First-principles data

At the r²SCAN+rVV10 level, AuSbO4 [Cmmm] shows an electrons per atom (filled shells, Au 5d) of 8.7, a band centre from the valence band top (filled shells, Au 5d) of -3.68 eV, an electrons per atom (filled shells, Sb 5s) of 0.7, a band centre from the valence band top (filled shells, Sb 5s) of -8.54 eV, an electrons per atom (filled shells, Sb 5p) of 1.1 and a band centre from the valence band top (filled shells, Sb 5p) of -4.97 eV. According to r2SCAN meta-GGA, Zn3Al2S6 [R3] has an electrons per atom (filled shells, Zn 3d) of 10, a band centre from the valence band top (filled shells, Zn 3d) of -6.14 eV, an electrons per atom (filled shells, Al 3p) of 1.6, an electrons per atom (filled shells, S 3p) of 5.0 and a band centre from the valence band top (filled shells, S 3p) of -2.60 eV. According to r2SCAN meta-GGA, LaYGa₂ [Fm3̄m, #225] has an electrons per atom (filled shells, Ga 4s) of 1.2, a band centre from the Fermi level (filled shells, Ga 4s) of -6.09 eV, an electrons per atom (filled shells, Ga 4p) of 2.0 and a band centre from the Fermi level (filled shells, Ga 4p) of -1.71 eV. At the r²SCAN+rVV10 level, Fr₂NaPuAt₆ [Fm3̄m, #225] shows an electrons per atom (filled shells, Pu 6d) of 2.1, a band centre from the valence band top (filled shells, Pu 6d) of -3.62 eV, an electrons per atom (filled shells, Pu 5f) of 5.3, a band centre from the valence band top (filled shells, Pu 5f) of -1.03 eV, an electrons per atom (filled shells, At 6p) of 5.4 and a band centre from the valence band top (filled shells, At 6p) of -1.83 eV.